Q: What does DFT-r2SCAN give for a MnCoB$_2$(010) slab (Pmc2$_1$, no. 26) (7.9-Å-thick slab)?
A: The mean density of states in a window of roughly ±0.2 eV centred on E$_F$ is 0.249 states/eV per atom, the spin polarization around the Fermi energy is 24.27 % and the highest spin moment of any atom is 3.634 μ_B.

Task: estimate the DFT-r2SCAN result for the (100) surface of YFe4Si2 (P42/mnm) (3.5 Å film).
Answer: mean density of states in a window of roughly ±0.2 eV centred on E$_F$ 0.740 states/eV per atom and highest spin moment of any atom 2.989 μ_B

Task: estimate the DFT-r2SCAN result for a thin (001)-oriented layer of Au$_3$Ag$_4$ (roughly 12 angstroms thick) (remark: doubtful).
Answer: mean density of states in a window of roughly ±0.2 eV centred on E$_F$ 0.238 states/eV per atom

Task: estimate the HISS result for an AgCu(101) slab (P4/nmm, no. 129) (8.3-Å-thick slab).
Answer: mean density of states in a window of roughly ±0.2 eV centred on E$_F$ 0.229 states/eV per atom

Q: What does DFT-PBEsol give for the (11-20) surface of FeCoNi2 (P-3m1) (4.9 Å film)?
A: The mean density of states in a window of roughly ±0.2 eV centred on E$_F$ is 1.291 states/eV per atom, the spin polarization around the Fermi energy is -70.19 % and the highest spin moment of any atom is 2.953 μ_B.

Q: What does DFT (LDA) give for a CaZnGe(10$\bar{1}$0) slab (P$\bar{6}$2m, no. 189) (11.9-Å-thick slab)?
A: The mean density of states in a window of roughly ±0.2 eV centred on E$_F$ is 0.264 states/eV per atom.

Task: estimate the BEEF-vdW result for AgAuPdSn (F$\bar{4}$3m, no. 216).
Answer: mean density of states in a window of roughly ±0.2 eV centred on E$_F$ 0.370 states/eV per atom and avg. Fermi velocity v$_F$ 8.921 10⁵ m/s

Q: What does HSE12 give for BaPt$_2$GeBi (P2$_1$/m, no. 11)?
A: The mean density of states in a window of roughly ±0.2 eV centred on E$_F$ is 0.263 states/eV per atom.

Q: What does DFT-r2SCAN give for a thin (110)-oriented layer of YScPd$_2$ (approximately 7 Å thick, with Pt on the outermost Pd sites)?
A: The mean density of states in a window of roughly ±0.2 eV centred on E$_F$ is 0.637 states/eV per atom.

Task: estimate the DFT-HSE06 result for a Mn$_4$GaAl$_5$(100) slab (C2/m, no. 12) (17.7-Å-thick slab).
Answer: mean density of states in a window of roughly ±0.2 eV centred on E$_F$ 0.349 states/eV per atom, spin polarization around the Fermi energy -23.17 % and highest spin moment of any atom 4.299 μ_B

Task: estimate the rMS-RPBEl result for a thin (001)-oriented layer of IrRh$_2$ (approximately 11 Å thick, with Pt on the outermost Ir sites).
Answer: mean density of states in a window of roughly ±0.2 eV centred on E$_F$ 1.203 states/eV per atom

Q: What does HISS give for a SrFeCoSi$_2$(100) slab (I$\bar{4}$m2, no. 119) (7.9-Å-thick slab)?
A: The mean density of states in a window of roughly ±0.2 eV centred on E$_F$ is 0.169 states/eV per atom, the spin polarization around the Fermi energy is 99.75 % and the highest spin moment of any atom is 2.501 μ_B.